First-principles data

formula  space group  system  theory  remark  formation energy with Fermi level in mid gap [eV]
orthorhombic P2Sr2Zn  Ibam  Sr_i, in the growth that favours it most  r²SCAN+rVV10 with HSE06 band edges  further charges may be stable  2.69
rhombohedral BiI3  -  Mg_Bi, in equilibrium with the phases into which the crystal would decompose  r²SCAN+rVV10 with HSE06 band edges  further charges may be stable  0.47
orthorhombic Mg2SSe2Zn  Cmc2_1  Ni_Mg, in the growth that favours it most  r²SCAN with HSE06 band edges  -  0.65
rhombohedral Al2MgS4  R-3m  S_i, in the growth that favours it most  r²SCAN+rVV10 with HSE06 band edges  further charges may be stable  1.67